Simulation summary

Calculations on the (10-10) face of V<sub>2</sub>ZnN (P6<sub>3</sub>/mmc, hexagonal) (5.0 Å film) with BEEF-vdW (remark: doubtful: it includes the strain energy of another functional's geometry) yield a surface energy of 2.09 J m-2.
With HISS, we obtain for the (010) face of EuIrSn<sub>2</sub> (Cmcm, orthorhombic) (16.5 Å film) (remark: doubtful: it includes the strain energy of another functional's geometry) a surface energy of 0.73 J m-2.
Calculations on a substitutional Cd impurity at the Pd site (5-fold site) in La<sub>2</sub>Pd<sub>3</sub>TiGe<sub>4</sub> (C222, orthorhombic) (1 in 9) with GGA-PBEsol yield an average DOS within approximately ±0.4 eV of the Fermi level of 0.480 states/eV per atom.
With SevenNet-0 (machine-learned potential), we obtain for Co<sub>2</sub>NiCu (P3m1, trigonal) a polycrystalline shear modulus in the Voigt-Reuss-Hill approximation of 56.49 GPa, an E<sub>VRH</sub> of 150.5 GPa, an elastic stiffness coefficient c<sub>11</sub> of 283.0 GPa, an elastic stiffness coefficient c<sub>12</sub> of 147.6 GPa, an elastic stiffness coefficient c<sub>13</sub> of 76.78 GPa and an elastic stiffness coefficient c<sub>33</sub> of 213.4 GPa.